First-principles data

GaAlNAs [Pmc21] by DFT-PBE => DOS within ~0.4 eV of EF 0.033 states/eV per atom
LiPd2Sb [Fm-3m], neutral Li vacancy, 32-atom cell by DFT (LDA) => DOS within ~0.4 eV of EF 0.450 states/eV per atom